First-principles data

| Crystal | Case | Method | Remark | Minimum approach distance at an energy of 1 eV [angstrom] | Minimum approach distance at an energy of 3 eV [angstrom] | Minimum approach distance at an energy of 10 eV [angstrom] | Minimum approach distance at an energy of 30 eV [angstrom] | Minimum approach distance at an energy of 100 eV [angstrom] | Minimum approach distance at an energy of 300 eV [angstrom] |
|---|---|---|---|---|---|---|---|---|---|
| isolated system of one neutral potassium atom and one neutral ruthenium atom | lowest electronic state found, head-on collision, by centre-of-mass energy | scalar-relativistic LDA | not checked against measurements | 1.755 | 1.660 | 1.490 | 1.280 | 1.020 | 0.800 |